[HSE06-D3(BJ)//r²SCAN+rVV10] AlN(0001), with NH2 on three in four of the top Al atoms and NH3 on the rest, reaction N-H* + MoF6 → N-MoF5* + HF, 1.00 nm² cell (remark: r2SCAN+rVV10 missed its lab check on barriers; a lower path may exist; a proton moves first, over the path's highest saddle; includes a surface proton's move; other bonds change too; the polar slab has an unscreened field): ΔE‡ (from the adsorbed state) = 0.38 eV
[rev-vdW-DF2//r²SCAN+rVV10] bare C54 TiSi₂(001) surface, reaction Ru(tmm)(CO)3 → Ru(tmm)(CO)2* + CO* (Ru(tmm)(CO)3 = tricarbonyl(trimethylenemethane)ruthenium) at a full inhibitor layer of acetic acid (bound by AcOH → C2H3O2* + H*; 3.2 per nm²), less one molecule per cell,, 1.57 nm² surface unit cell (remark: not checked against measurements; a spectator ligand has slipped on or left its metal; from a constrained structure, not a true saddle; its electronic state is in doubt; the slab has a lower form): ΔE‡ (from the adsorbed state) = 0.63 eV
[r²SCAN+rVV10] clean Ir(111) slab, etch step HF(g) → F (on 1 Ir) + H (on 1 Ir) (HF breaking its H-F bond), surface unit cell of 1.02 nm² (remark: not checked against measurements): ΔE‡ relative to the adsorbed state = 0.53 eV, energy of the TS referenced to the separated reactants = 0.30 eV, E_a,rev = 0.61 eV, overall energy barrier (largest energy rise from any state to any later state) = 0.53 eV
[rev-vdW-DF2//r²SCAN+rVV10] W(110) (clean surface), reaction [C4H10O3Si]H* + MoCl5 → [C4H10O3Si]MoCl4* + HCl at a full inhibitor layer of butyltrihydroxysilane (bound by Si(nBu)(OH)3 → SiC4H11O3* + ½ H2; 5.4 per nm²), less one molecule per cell,, 1.48 nm² surface unit cell (remark: not checked against measurements; an unconfirmed saddle; the adsorbed precursor is ionized, so this holds only at about one per cell; the reference layer relaxed to a lower form): ΔE‡ (from the adsorbed state) = 1.30 eV
[r²SCAN on r²SCAN+rVV10 geometries] SiBCN (amorphous, 8 at% H, model formula Si₂₈B₂₄N₅₄C₈H₁₀), reaction Si-C + HBr → Si-Br + H-C of one molecule with one Si-C bond, for the bond with the lowest-energy transition state found (remark: barely checked against measurements; the glass is a bond-switching model; this glass's gap and easiest reactions may be those of defects; probably about 0.2 eV too low, to judge by coupled cluster on molecules; the molecule may have easier ways to react): E_act with respect to the molecule's most favorable state next to the bond = 1.59 eV
[r²SCAN+rVV10] amorphous Si₃N₄ surface with 4.3 NH₂ nm⁻² and 4.3 NH nm⁻², reaction N-H* + CoCp(CO)2 → N-Co(CO)2* + CpH (CoCp(CO)2 = dicarbonyl(cyclopentadienyl)cobalt), 1.16 nm² surface unit cell (remark: this method missed its lab check on barriers; its edge-sharing tetrahedra may be unusually reactive; one patch of a glass that a learned potential made; the slab has a lower form): ΔE‡ (from the adsorbed state) = 1.77 eV, transition-state energy referenced to the reactants at infinite separation = 1.02 eV
[ωB97M-V//r²SCAN+rVV10] adsorbate-free m-HfO₂(-111), ligand transfer O* + SO2Cl2 → O-SO2Cl* + Cl*, which hands Cl to a top Hf atom (originally bonded to 6 O), surface unit cell of 1.31 nm² (remark: not checked against measurements; the barrier may be largely the molecule's release from another site; the ligand ends on another atom): ΔE‡ relative to the adsorbed state = 0.46 eV, energy of the TS referenced to the separated reactants = -0.64 eV, E_a,rev = 2.10 eV, overall energy barrier (largest energy rise from any state to any later state) = 0.46 eV
[RPBE//r²SCAN+rVV10] otherwise H-covered Ge(111), reaction CH3* + H* → CH4(g) (recombinative desorption) at two neighbouring top atoms (Ge-CH3 and Ge-H), 1.25 nm² cell (remark: r2SCAN+rVV10 missed its lab check on barriers): activation energy = 2.38 eV, backward barrier from the adsorbed products = 1.73 eV
[RPBE//r²SCAN+rVV10] Mo(110), with half a layer of O in threefold hollows (2×1), etch step HF(g) → F (on 2 Mo) + H (on 1 O) (HF splitting its H-F bond, starting over Mo and O), surface unit cell of 1.12 nm² (remark: not checked against measurements): ΔE‡ relative to the adsorbed state = 0.07 eV, energy of the TS referenced to the separated reactants = 0.06 eV, E_a,rev = 0.38 eV
[rev-vdW-DF2//r²SCAN+rVV10] otherwise uncovered Si(001)-2×1 surface, one Ge atom buried just below the reacting site, reaction PH2* → PH* + H* (decomposition of an adsorbed fragment; the group's H moves to a surface Si atom that is two bonds from its site, and its P atom bonds to a surface Si atom that is bonded to its site) at the two atoms of one dimer (Si-PH2 and Si-H), surface cell area 2.36 nm² (remark: r2SCAN+rVV10 missed its lab check on barriers; a bare dimer is flat rather than buckled in some state): activation energy = 0.94 eV, reverse reaction barrier = 0.83 eV
[r²SCAN on r²SCAN+rVV10 geometries] amorphous Zn2SiO4, reaction Si-O + HF → Si-F + H-O of one molecule with one Si-O bond, at one 1.6 Å bond picked for a low transition state, with the attacked Si bonded to 4 O, and the leaving O to 1 Si and 1 Zn at an angle of 109° to the bond (remark: barely checked against measurements; a learned potential made the glass; other bonds change too; probably about 0.2 eV too low, to judge by coupled cluster on molecules; the search is unsure in glasses with a metal; the molecule is no longer intact at the start; a higher saddle may lie on the way): E_act with respect to the molecule's most favorable state next to the bond = 0.64 eV
[r²SCAN+rVV10] adsorbate-free m-ZrO₂(-111), etch step CCl4(g) → CCl3 (near the surface, with no covalent bond to it) + Cl (on 1 Zr), where the CCl3 is held as a cation (CCl4 breaking its C-Cl bond), surface unit cell of 1.33 nm² (remark: not checked against measurements): ΔE‡ relative to the adsorbed state = 1.07 eV, energy of the TS referenced to the separated reactants = 0.25 eV, E_a,rev = 0.13 eV, overall energy barrier (largest energy rise from any state to any later state) = 1.07 eV
[ωB97M-V//r²SCAN+rVV10] α-cristobalite SiO₂(101) surface with a single-silanol density of 4.9 nm⁻², reaction O-H* + SiMe3Cl + NMe3 → O-SiMe3* + NMe3·HCl (first ligand exchange), surface cell area 1.63 nm² (remark: r2SCAN+rVV10 missed its lab check on barriers; a lower path may exist; the relay never takes the proton): transition-state energy relative to the adsorbed state = 1.22 eV, apparent barrier referenced to separated reactants = -0.22 eV, backward barrier from the adsorbed products = 1.19 eV
[rev-vdW-DF2//r²SCAN+rVV10] 2×1 reconstruction of the clean Si(001) surface, reaction SiH4(g) → SiH3* + H* (dissociative adsorption) at neighbouring atoms of two dimers in one row (bare Si and bare Si), surface cell area 2.36 nm² (remark: r2SCAN+rVV10 missed its lab check on barriers; a state with two lone dangling bonds may have a lower, spin-polarized form): transition-state energy relative to the adsorbed state = 0.40 eV, apparent barrier referenced to separated reactants = 0.02 eV, reverse reaction barrier = 1.75 eV, overall activation energy, largest rise from any state to a later one = 0.40 eV
[RPBE//r²SCAN+rVV10] bare amorphous InGaZnO4, reaction MoO2Cl2 → MoO2Cl* + Cl* (dissociative adsorption), 1.16 nm² cell (remark: r2SCAN+rVV10 missed its lab check on barriers; one patch of a glass that a learned potential made): transition-state energy above the adsorbed reactants = 0.48 eV, E(TS) − E(separated reactants) = -0.38 eV, reverse barrier height = 0.38 eV
[RPBE//r²SCAN+rVV10] hydroxylated MgO(111), 13.1 bridging OH/nm², reaction O-H* + Hf(NMe2)4 → O-Hf(NMe2)3* + HNMe2 (first ligand exchange), surface cell area 0.91 nm² (remark: r2SCAN+rVV10 missed its lab check on barriers; crowded by its periodic images): transition-state energy relative to the adsorbed state = 0.42 eV, apparent barrier referenced to separated reactants = 1.91 eV, backward barrier from the adsorbed products = 0.93 eV